## Sr5Sn3 (space group I4/mcm), r2SCAN structure
r2SCAN + Boltzmann transport with a constant relaxation time results
remark: this method missed its lab check on Hall coefficients for a constant mean free path; the structure isn't fully relaxed; its Fermi surface is small, so slight doping could change this greatly; a component's sign depends on the scattering that is assumed
initial slope dρ_H/dB of the ordinary Hall resistivity for B ∥ a at 295 K (negative if electron-like): -676 ×10⁻¹⁰ m³/C
weak-field ordinary Hall constant at 295 K for a c-axis field (positive if hole-like): -424 ×10⁻¹⁰ m³/C
directionally averaged low-field Hall coefficient R$_{0}$ at T = 295 K: -592 ×10⁻¹⁰ m³/C

## cubic PdH (space group Fm-3m), r²SCAN geometry
r2SCAN + SOC + Boltzmann transport with a constant relaxation time results
remark: the same calculation in r2SCAN missed its lab check on Hall coefficients for a constant mean free path; the lattice has imaginary phonons at 295 K in one or more functionals
ordinary R$_{H}$ at 295 K (low-field limit, negative if electron-like): -0.712 ×10⁻¹⁰ m³/C

## hexagonal Zr$_{5}$InPb$_{3}$ (space group P6$_{3}$/mcm), r²SCAN geometry
r2SCAN + SOC + Boltzmann transport with a constant relaxation time results
remark: the same calculation in r2SCAN missed its lab check on Hall coefficients for a constant mean free path; so anisotropic that a polycrystal's value can lie far from the mean
initial slope dρ_H/dB of the ordinary Hall resistivity for B ∥ a at 295 K (negative if electron-like): -2.86 ×10⁻¹⁰ m³/C
weak-field ordinary Hall constant at 295 K for a c-axis field (positive if hole-like): 1.08 ×10⁻¹⁰ m³/C
directionally averaged low-field Hall coefficient R$_{0}$ at T = 295 K: -1.55 ×10⁻¹⁰ m³/C

## yuanjiangite (AuSn)
RPBE + Boltzmann transport with electron-phonon scattering results
remark: the same calculation in r2SCAN missed its lab check on Hall coefficients for a constant mean free path
initial slope dρ_H/dB of the ordinary Hall resistivity for B ∥ a at 295 K (negative if electron-like): -1.45 ×10⁻¹⁰ m³/C
weak-field ordinary Hall constant at 295 K for a c-axis field (positive if hole-like): -1.56 ×10⁻¹⁰ m³/C
directionally averaged low-field Hall coefficient R$_{0}$ at T = 295 K: -1.49 ×10⁻¹⁰ m³/C
Hall mobility μ$_{H}$ limited by electron-phonon scattering (T = 295 K, from orientationally averaged quantities): 11 cm²/(V s)

## cubic LaIrSi (space group P2$_{1}$3), r²SCAN geometry
LAK + Boltzmann transport with a constant mean free path results
remark: the same calculation in r2SCAN missed its lab check
ordinary R$_{H}$ at 295 K (low-field limit, negative if electron-like): 8.76 ×10⁻¹⁰ m³/C

## tetragonal LiLaBi$_{2}$ (space group P4/nmm), r²SCAN geometry
r2SCAN + Boltzmann transport with a constant relaxation time results
remark: this method missed its lab check on Hall coefficients for a constant mean free path; without dispersion, so weakly bound layers or chains may lie too far apart; so anisotropic that a polycrystal's value can lie far from the mean
initial slope dρ_H/dB of the ordinary Hall resistivity for B ∥ a at 295 K (negative if electron-like): -30.7 ×10⁻¹⁰ m³/C
weak-field ordinary Hall constant at 295 K for a c-axis field (positive if hole-like): 0.556 ×10⁻¹⁰ m³/C
directionally averaged low-field Hall coefficient R$_{0}$ at T = 295 K: -20.3 ×10⁻¹⁰ m³/C

## orthorhombic Na$_{2}$HgPb (space group Cmcm), structure relaxed with r2SCAN, axes chosen so that a > b > c
LAK + Boltzmann transport with a constant relaxation time results
remark: the same calculation in r2SCAN missed its lab check on Hall coefficients for a constant mean free path; a component's sign depends on the scattering that is assumed; so anisotropic that a polycrystal's value can lie far from the mean
initial slope dρ_H/dB of the ordinary Hall resistivity for B ∥ a at 295 K (negative if electron-like): -24.8 ×10⁻¹⁰ m³/C
ordinary Hall coefficient for B ∥ b and ω$_{cτ}$ ≪ 1 at 295 K (R$_{H}$ < 0 for electrons): 80.9 ×10⁻¹⁰ m³/C
weak-field ordinary Hall constant at 295 K for a c-axis field (positive if hole-like): 68.1 ×10⁻¹⁰ m³/C
directionally averaged low-field Hall coefficient R$_{0}$ at T = 295 K: 41.4 ×10⁻¹⁰ m³/C

## γ-ZrNiH$_{3}$, at the r2SCAN equilibrium geometry, lattice constants ordered a < c < b
r2SCAN + Boltzmann transport with a constant mean free path results
remark: this method missed its lab check; a component's sign depends on the scattering that is assumed
initial slope dρ_H/dB of the ordinary Hall resistivity for B ∥ a at 295 K (negative if electron-like): -0.671 ×10⁻¹⁰ m³/C
ordinary Hall coefficient for B ∥ b and ω$_{cτ}$ ≪ 1 at 295 K (R$_{H}$ < 0 for electrons): 1.33 ×10⁻¹⁰ m³/C
weak-field ordinary Hall constant at 295 K for a c-axis field (positive if hole-like): 1.95 ×10⁻¹⁰ m³/C
directionally averaged low-field Hall coefficient R$_{0}$ at T = 295 K: 0.870 ×10⁻¹⁰ m³/C

## tetragonal BaNi$_{2}$As$_{2}$, r²SCAN geometry
PBEsol + Boltzmann transport with a constant mean free path results
remark: the same calculation in r2SCAN missed its lab check; a component's sign depends on the scattering that is assumed; so anisotropic that a polycrystal's value can lie far from the mean
initial slope dρ_H/dB of the ordinary Hall resistivity for B ∥ a at 295 K (negative if electron-like): -0.916 ×10⁻¹⁰ m³/C
weak-field ordinary Hall constant at 295 K for a c-axis field (positive if hole-like): 0.574 ×10⁻¹⁰ m³/C
directionally averaged low-field Hall coefficient R$_{0}$ at T = 295 K: -0.419 ×10⁻¹⁰ m³/C

## orthorhombic CaCd$_{2}$ (space group Imma), r2SCAN-optimized geometry with lattice parameters a < b < c
r2SCAN + SOC + Boltzmann transport with a constant relaxation time results
remark: the same calculation in r2SCAN missed its lab check on Hall coefficients for a constant mean free path; a component's sign depends on the scattering that is assumed
initial slope dρ_H/dB of the ordinary Hall resistivity for B ∥ a at 295 K (negative if electron-like): 0.197 ×10⁻¹⁰ m³/C
ordinary Hall coefficient for B ∥ b and ω$_{cτ}$ ≪ 1 at 295 K (R$_{H}$ < 0 for electrons): 3.27 ×10⁻¹⁰ m³/C
weak-field ordinary Hall constant at 295 K for a c-axis field (positive if hole-like): 0.660 ×10⁻¹⁰ m³/C
directionally averaged low-field Hall coefficient R$_{0}$ at T = 295 K: 1.38 ×10⁻¹⁰ m³/C

## 2H-CaGe$_{2}$, r²SCAN geometry
LAK + Boltzmann transport with a constant relaxation time results
remark: the same calculation in r2SCAN missed its lab check on Hall coefficients for a constant mean free path; the mean Hall coefficient's sign depends on the scattering that is assumed
initial slope dρ_H/dB of the ordinary Hall resistivity for B ∥ a at 295 K (negative if electron-like): 108 ×10⁻¹⁰ m³/C
weak-field ordinary Hall constant at 295 K for a c-axis field (positive if hole-like): 57.1 ×10⁻¹⁰ m³/C
directionally averaged low-field Hall coefficient R$_{0}$ at T = 295 K: 91.1 ×10⁻¹⁰ m³/C

## CuSe2 (space group Pnnm), r2SCAN structure, axes c < a < b
HSE06 + Boltzmann transport with a constant relaxation time results
remark: the same calculation in r2SCAN missed its lab check on Hall coefficients for a constant mean free path
initial slope dρ_H/dB of the ordinary Hall resistivity for B ∥ a at 295 K (negative if electron-like): 1.65 ×10⁻¹⁰ m³/C
ordinary Hall coefficient for B ∥ b and ω$_{cτ}$ ≪ 1 at 295 K (R$_{H}$ < 0 for electrons): 2.27 ×10⁻¹⁰ m³/C
weak-field ordinary Hall constant at 295 K for a c-axis field (positive if hole-like): 3.68 ×10⁻¹⁰ m³/C
directionally averaged low-field Hall coefficient R$_{0}$ at T = 295 K: 2.53 ×10⁻¹⁰ m³/C

## orthorhombic LiLaGe$_{2}$ (space group Pnma), structure optimized with r2SCAN, axes chosen so that c > a > b
PBEsol + Boltzmann transport with a constant mean free path results
remark: the same calculation in r2SCAN missed its lab check; so anisotropic that a polycrystal's value can lie far from the mean
initial slope dρ_H/dB of the ordinary Hall resistivity for B ∥ a at 295 K (negative if electron-like): 5.11 ×10⁻¹⁰ m³/C
ordinary Hall coefficient for B ∥ b and ω$_{cτ}$ ≪ 1 at 295 K (R$_{H}$ < 0 for electrons): -4.42 ×10⁻¹⁰ m³/C
weak-field ordinary Hall constant at 295 K for a c-axis field (positive if hole-like): 2.09 ×10⁻¹⁰ m³/C
directionally averaged low-field Hall coefficient R$_{0}$ at T = 295 K: 0.927 ×10⁻¹⁰ m³/C

## orthorhombic Y$_{2}$CuGe$_{6}$ (space group Amm2), structure optimized with r2SCAN, axes chosen so that c > a > b
HSE06 + Boltzmann transport with a constant mean free path results
remark: the same calculation in r2SCAN missed its lab check
initial slope dρ_H/dB of the ordinary Hall resistivity for B ∥ a at 295 K (negative if electron-like): 4.90 ×10⁻¹⁰ m³/C
ordinary Hall coefficient for B ∥ b and ω$_{cτ}$ ≪ 1 at 295 K (R$_{H}$ < 0 for electrons): 11.4 ×10⁻¹⁰ m³/C
weak-field ordinary Hall constant at 295 K for a c-axis field (positive if hole-like): 9.52 ×10⁻¹⁰ m³/C
directionally averaged low-field Hall coefficient R$_{0}$ at T = 295 K: 8.62 ×10⁻¹⁰ m³/C

## La7Ir3 (space group P63mc), r2SCAN structure
r2SCAN + Boltzmann transport with a constant mean free path results
remark: this method missed its lab check
initial slope dρ_H/dB of the ordinary Hall resistivity for B ∥ a at 295 K (negative if electron-like): 5.04 ×10⁻¹⁰ m³/C
weak-field ordinary Hall constant at 295 K for a c-axis field (positive if hole-like): 4.09 ×10⁻¹⁰ m³/C
directionally averaged low-field Hall coefficient R$_{0}$ at T = 295 K: 4.72 ×10⁻¹⁰ m³/C

## Hf3Nb2Ga3 (space group P63/mcm), r2SCAN structure
PBEsol + Boltzmann transport with a constant relaxation time results
remark: the same calculation in r2SCAN missed its lab check on Hall coefficients for a constant mean free path; a component's sign depends on the scattering that is assumed
initial slope dρ_H/dB of the ordinary Hall resistivity for B ∥ a at 295 K (negative if electron-like): -4.63 ×10⁻¹⁰ m³/C
weak-field ordinary Hall constant at 295 K for a c-axis field (positive if hole-like): 4.88 ×10⁻¹⁰ m³/C
directionally averaged low-field Hall coefficient R$_{0}$ at T = 295 K: -1.46 ×10⁻¹⁰ m³/C

## tetragonal Zr$_{2}$Ga (space group I4/mcm), r²SCAN geometry
r2SCAN + SOC + Boltzmann transport with a constant mean free path results
remark: the same calculation in r2SCAN missed its lab check
initial slope dρ_H/dB of the ordinary Hall resistivity for B ∥ a at 295 K (negative if electron-like): 0.737 ×10⁻¹⁰ m³/C
weak-field ordinary Hall constant at 295 K for a c-axis field (positive if hole-like): 3.62 ×10⁻¹⁰ m³/C
directionally averaged low-field Hall coefficient R$_{0}$ at T = 295 K: 1.70 ×10⁻¹⁰ m³/C

## cubic Au$_{2}$HfAl (space group Fm-3m), r²SCAN geometry
r2SCAN + Boltzmann transport with a constant mean free path results
remark: this method missed its lab check; the lattice has imaginary phonons at 295 K in one or more functionals
ordinary R$_{H}$ at 295 K (low-field limit, negative if electron-like): -3.64 ×10⁻¹⁰ m³/C

## hexagonal Lu$_{3}$Ni$_{7}$B$_{2}$ (space group P6$_{3}$/mmc), r²SCAN geometry
LAK + Boltzmann transport with a constant relaxation time results
remark: the same calculation in r2SCAN missed its lab check on Hall coefficients for a constant mean free path
initial slope dρ_H/dB of the ordinary Hall resistivity for B ∥ a at 295 K (negative if electron-like): -3.40 ×10⁻¹⁰ m³/C
weak-field ordinary Hall constant at 295 K for a c-axis field (positive if hole-like): 0.019 ×10⁻¹⁰ m³/C
directionally averaged low-field Hall coefficient R$_{0}$ at T = 295 K: -2.26 ×10⁻¹⁰ m³/C

## cubic Li$_{2}$MgTl (space group Fm-3m), r²SCAN geometry
r2SCAN + Boltzmann transport with a constant relaxation time results
remark: this method missed its lab check on Hall coefficients for a constant mean free path
ordinary R$_{H}$ at 295 K (low-field limit, negative if electron-like): 0.775 ×10⁻¹⁰ m³/C

## orthorhombic Lu$_{3}$Os (space group Pnma), after r2SCAN structural relaxation, unit cell with c < a < b
HSE06 + Boltzmann transport with a constant relaxation time results
remark: the same calculation in r2SCAN missed its lab check on Hall coefficients for a constant mean free path
initial slope dρ_H/dB of the ordinary Hall resistivity for B ∥ a at 295 K (negative if electron-like): -3.62 ×10⁻¹⁰ m³/C
ordinary Hall coefficient for B ∥ b and ω$_{cτ}$ ≪ 1 at 295 K (R$_{H}$ < 0 for electrons): -12.1 ×10⁻¹⁰ m³/C
weak-field ordinary Hall constant at 295 K for a c-axis field (positive if hole-like): -5.73 ×10⁻¹⁰ m³/C
directionally averaged low-field Hall coefficient R$_{0}$ at T = 295 K: -7.16 ×10⁻¹⁰ m³/C

## monoclinic LiSn (space group P2/m), structure optimized with r2SCAN, axes chosen so that c > a > b
PBEsol + Boltzmann transport with a constant mean free path results
remark: the same calculation in r2SCAN missed its lab check; so anisotropic that a polycrystal's value can lie far from the mean
directionally averaged low-field Hall coefficient R$_{0}$ at T = 295 K: 0.865 ×10⁻¹⁰ m³/C

## cubic Li$_{2}$PdAl (space group F-43m), r²SCAN geometry
r2SCAN + SOC + Boltzmann transport with a constant mean free path results
remark: the same calculation in r2SCAN missed its lab check; the mean Hall coefficient's sign depends on the scattering that is assumed
ordinary R$_{H}$ at 295 K (low-field limit, negative if electron-like): -0.067 ×10⁻¹⁰ m³/C

## BaPtSi (space group P213), r2SCAN structure
PBEsol + Boltzmann transport with a constant relaxation time results
remark: the same calculation in r2SCAN missed its lab check on Hall coefficients for a constant mean free path
ordinary R$_{H}$ at 295 K (low-field limit, negative if electron-like): 13.6 ×10⁻¹⁰ m³/C

## Y3Ru (space group Pnma), r2SCAN structure, axes c < a < b
LAK + Boltzmann transport with a constant mean free path results
remark: the same calculation in r2SCAN missed its lab check
initial slope dρ_H/dB of the ordinary Hall resistivity for B ∥ a at 295 K (negative if electron-like): -3.41 ×10⁻¹⁰ m³/C
ordinary Hall coefficient for B ∥ b and ω$_{cτ}$ ≪ 1 at 295 K (R$_{H}$ < 0 for electrons): -7.43 ×10⁻¹⁰ m³/C
weak-field ordinary Hall constant at 295 K for a c-axis field (positive if hole-like): 6.66 ×10⁻¹⁰ m³/C
directionally averaged low-field Hall coefficient R$_{0}$ at T = 295 K: -1.39 ×10⁻¹⁰ m³/C

## tetragonal Li$_{2}$CuSn$_{2}$ (space group I4$_{1}$/amd), r²SCAN geometry
PBEsol + Boltzmann transport with a constant relaxation time results
remark: the same calculation in r2SCAN missed its lab check on Hall coefficients for a constant mean free path
initial slope dρ_H/dB of the ordinary Hall resistivity for B ∥ a at 295 K (negative if electron-like): 4.24 ×10⁻¹⁰ m³/C
weak-field ordinary Hall constant at 295 K for a c-axis field (positive if hole-like): 1.82 ×10⁻¹⁰ m³/C
directionally averaged low-field Hall coefficient R$_{0}$ at T = 295 K: 3.44 ×10⁻¹⁰ m³/C

## cubic Y$_{2}$C$_{3}$ (space group I-43d), r²SCAN geometry
HSE06 + Boltzmann transport with a constant relaxation time results
remark: the same calculation in r2SCAN missed its lab check on Hall coefficients for a constant mean free path
ordinary R$_{H}$ at 295 K (low-field limit, negative if electron-like): 50.0 ×10⁻¹⁰ m³/C

## simple cubic Sb, r²SCAN geometry
LAK + Boltzmann transport with a constant mean free path results
remark: the same calculation in r2SCAN missed its lab check; without dispersion, so weakly bound layers or chains may lie too far apart; the lattice has imaginary phonons at 295 K in one or more functionals
ordinary R$_{H}$ at 295 K (low-field limit, negative if electron-like): 0.252 ×10⁻¹⁰ m³/C

## LuCoC2 (space group Amm2), r2SCAN structure, axes a < b < c
PBEsol + Boltzmann transport with a constant mean free path results
remark: the same calculation in r2SCAN missed its lab check; a component's sign depends on the scattering that is assumed; so anisotropic that a polycrystal's value can lie far from the mean
initial slope dρ_H/dB of the ordinary Hall resistivity for B ∥ a at 295 K (negative if electron-like): 6.91 ×10⁻¹⁰ m³/C
ordinary Hall coefficient for B ∥ b and ω$_{cτ}$ ≪ 1 at 295 K (R$_{H}$ < 0 for electrons): 1.55 ×10⁻¹⁰ m³/C
weak-field ordinary Hall constant at 295 K for a c-axis field (positive if hole-like): -5.23 ×10⁻¹⁰ m³/C
directionally averaged low-field Hall coefficient R$_{0}$ at T = 295 K: 1.07 ×10⁻¹⁰ m³/C

## tetragonal Cu$_{2}$As (space group P4/nmm), r²SCAN geometry
r2SCAN + SOC + Boltzmann transport with a constant relaxation time results
remark: the same calculation in r2SCAN missed its lab check on Hall coefficients for a constant mean free path
initial slope dρ_H/dB of the ordinary Hall resistivity for B ∥ a at 295 K (negative if electron-like): 0.669 ×10⁻¹⁰ m³/C
weak-field ordinary Hall constant at 295 K for a c-axis field (positive if hole-like): 1.46 ×10⁻¹⁰ m³/C
directionally averaged low-field Hall coefficient R$_{0}$ at T = 295 K: 0.934 ×10⁻¹⁰ m³/C

## hexagonal V$_{2}$GaC (space group P6$_{3}$/mmc), r²SCAN geometry
HSE06 + Boltzmann transport with a constant relaxation time results
remark: the same calculation in r2SCAN missed its lab check on Hall coefficients for a constant mean free path
initial slope dρ_H/dB of the ordinary Hall resistivity for B ∥ a at 295 K (negative if electron-like): -3.64 ×10⁻¹⁰ m³/C
weak-field ordinary Hall constant at 295 K for a c-axis field (positive if hole-like): 0.278 ×10⁻¹⁰ m³/C
directionally averaged low-field Hall coefficient R$_{0}$ at T = 295 K: -2.33 ×10⁻¹⁰ m³/C

## C15 CuBe$_{2}$, r²SCAN geometry
HSE06 + Boltzmann transport with a constant mean free path results
remark: the same calculation in r2SCAN missed its lab check; the mean Hall coefficient's sign depends on the scattering that is assumed
ordinary R$_{H}$ at 295 K (low-field limit, negative if electron-like): 0.369 ×10⁻¹⁰ m³/C